Calculations on an N dangling-bond site backed by two Si with H added, close to the Si3N4/polar-GaN interfaces (GaN(000-1)/a-Si3N4, N face, interface 2, distance 2.5 Å into a-Si3N4) with DFT-HSE06 (remark: one site in one model; a lower structure may be missing; a form with H as a separate proton is probably lower; not checked against measurements) yield a binding energy of H relative to an interstitial H 1.8 Å into the amorphous Si3N4, E_F at the valence-band maximum of GaN (positive = bound) of -3.53 eV.